Q: What does DFT (r2SCAN) give for the (10-10) wurtzite BN surface (film 4.4 angstroms in thickness)?
A: The ionization energy is 5.9 eV.

Q: What does DFT (PBE) give for NiAs-type MgTe (P63/mmc)?
A: The lattice constant a is 4.233 Å, the lattice constant c is 6.881 Å, the density is 4.725 g/cm³, the mean distance to the nearest neighbour is 2.989 Å and the shortest distance between two atoms is 2.989 Å.
Experimentally, MgTe (wurtzite, P63mc) has a density of 3.85 g/cm³.